Formula; System; Functional; Remark; Solute binding energy at the most stable site relative to a substitutional site in bulk Cu, negative if bound [eV]
fcc Cu Σ17(410)[001] STGB with a solute W atom; 1 solute atom per 0.79 nm²; RPBE; the same calculation in r2SCAN missed its lab check; -0.39